Computed values

GGA-PBEsol gives Ta4MoC4 [I4/m] a DOS near EF (about ±0.2 eV) of 0.240 states/eV per atom, a Voigt–Reuss–Hill shear modulus of 201.4 GPa, a Young's modulus (Voigt–Reuss–Hill average) of 493.6 GPa, an elastic stiffness constant C11 of 602.5 GPa, an elastic stiffness constant C12 of 171.9 GPa and an elastic stiffness constant C13 of 105.9 GPa.
r²SCAN predicts that Ti4Pt4Sn3Si [P-43m] has a me* of 0.91 m₀.